DFT results

## Cu [Fm-3m], (111) cleavage through a layer of substitutional In on Cu sites, In coverage of the plane 18.09 atoms nm⁻² or 1 per primitive 1×1 cell, no net cell charge, cleavage through a 2.06 Å interlayer gap
PBEsol on rescaled r²SCAN geometries results
remark: not checked against measurements
change in rigid work of separation per In atom relative to the pure crystal: -0.64 eV
critical stress σc for rigid cleavage, estimated at the r²SCAN peak-stress opening: 9.26 GPa
relative change in cohesive strength vs. the pure crystal (estimated at the r2SCAN peak-stress separation): -60.9 %